formula  symmetry  system  method  remark  lowest ω_opt(Γ) (< 0 if imaginary) [cm-1]
C7H8O2Te  P-1  at 2 GPa  r2SCAN+D3(BJ)  -  39.97
Cu2PbTe3  Imm2  -  DFT (PBEsol)  -  32.61
Nb4VRu5  P4/mmm  -  SevenNet-l3i5 (machine-learned potential)  -  -85.01
MnCo3  P-6m2  -  DFT (PBEsol)  doubtful  133.8